First-principles data

We ran RPBE+D3 on a 2D form of hexagonal ordered In0.5Ga0.5S (space group No. 186) (layer count 1) (remark: doubtful) and found that its CBM depth below vacuum is 4.44 eV.

We ran vdW-DF2 on a neutral Mo-on-Se antisite in a sheet of MoSe2 (under -1% of biaxial strain in its plane, 36-atom cell) (remark: doubtful) and found that its E_vac − E_VBM is 4.90 eV.

When alpha-GeSe (space group No. 62) is calculated with DFT-LDA, the calculated VBM–CBM gap is 0.59 eV. When it is measured, the band gap is 1.16 eV (orthorhombic).

When a substitutional Nb impurity at the Si site in gamma-Fe2SiO4 (space group No. 227) (sublattice concentration 1/4) is calculated with DFT (PBE) (remark: doubtful: it includes the strain energy of another functional's geometry), the substitution energy is 0.19 eV.

We ran DFT (PBE) on orthorhombic In2YN3 (space group No. 71) and found that its volume is 13.6 Å³/atom.

We ran DFT (PBE) on orthorhombic CuNiY2Mg (space group No. 65) and found that its ΔEf is -0.33 eV atom⁻¹.

When a substitutional In impurity at the W site (site 3 of 3) in trigonal W3TaS4Se4 (space group No. 156) (sublattice concentration 1/9) is calculated with PBE+D3(BJ), the substitution energy is 4.09 eV.

When a neutral In vacancy defect in orthorhombic AlInAsP (space group No. 25) (pure-element reservoirs, 32-atom supercell) is calculated with PET-OMat-S (machine-learned potential), the formation energy is 3.48 eV.